We ran r²SCAN on tetragonal Ni2Pd11Sn3 (space group P4/mmm, No. 123) and found that its crystallographic density D_x is 11.17 g/cm^3, its cohesive energy per atom is 4.36 eV per atom and its DOS at E_F is 0.558 per eV per atom.

When orthorhombic LaTh2Mn3C6 (space group Amm2, No. 38) is calculated with PBEsol, the crystallographic density D_x is 8.67 g/cm^3, the decomposition energy ΔE_d (compound minus competing phases) is 77 meV atom⁻¹ and the DOS at E_F is 0.48 per eV per atom.

We ran r²SCAN on orthorhombic YMo4N5 (space group Pmma, No. 51) and found that its crystallographic density D_x is 7.44 g/cm^3, its decomposition energy ΔE_d (compound minus competing phases) is -3 meV atom⁻¹, its cohesive energy per atom is 5.91 eV per atom and its DOS at E_F is 0.21 per eV per atom.

We ran r2SCAN+rVV10 on triclinic WSbO5 (space group P1, No. 1) and found that its crystallographic density D_x is 7.08 g/cm^3, its decomposition energy ΔE_d (compound minus competing phases) is 116 meV atom⁻¹ and its cohesive energy per atom is 5.52 eV per atom.

We ran r²SCAN on LiFe4N4 (space group P-43m) and found that its crystallographic density D_x is 5.08 g/cm^3, its decomposition energy ΔE_d (compound minus competing phases) is 148 meV atom⁻¹, its cohesive energy per atom is 4.47 eV per atom and its DOS at E_F is 0.57 per eV per atom.

We ran r²SCAN on tetragonal KCu2Cl4F (space group P4/mmm, No. 123) and found that its crystallographic density D_x is 3.48 g/cm^3, its decomposition energy ΔE_d (compound minus competing phases) is 115 meV atom⁻¹, its cohesive energy per atom is 3.07 eV per atom and its DOS at E_F is 0.18 per eV per atom.

We ran r²SCAN on Sr2MgMn2P2O2 (space group I4/mmm) and found that its crystallographic density D_x is 4.43 g/cm^3, its decomposition energy ΔE_d (compound minus competing phases) is -5 meV atom⁻¹ and its cohesive energy per atom is 4.57 eV per atom.

When tetragonal Sr2YGaO5 (space group P4/nmm, No. 129) (treated as non-magnetic) is calculated with r2SCAN+U, the crystallographic density D_x is 5.42 g/cm^3.

We ran r2SCAN+U+rVV10 on CsFeTi2O6 (space group Immm) and found that its crystallographic density D_x is 4.34 g/cm^3 and its decomposition energy ΔE_d (compound minus competing phases) is 10 meV atom⁻¹.

When trigonal Ti4Mn6GeSi (space group P-3m1, No. 164) is calculated with PBEsol, the crystallographic density D_x is 6.87 g/cm^3, the decomposition energy ΔE_d (compound minus competing phases) is 17 meV atom⁻¹ and the DOS at E_F is 0.96 per eV per atom.

We ran r2SCAN+rVV10 on rhombohedral Sc2TiSnO6 (space group R-3, No. 148) and found that its crystallographic density D_x is 4.33 g/cm^3, its decomposition energy ΔE_d (compound minus competing phases) is 85 meV atom⁻¹ and its cohesive energy per atom is 6.57 eV per atom.

We ran r2SCAN+U+rVV10 on Co2HfSnO6 (space group Ibca) and found that its crystallographic density D_x is 7.31 g/cm^3 and its decomposition energy ΔE_d (compound minus competing phases) is 43 meV atom⁻¹.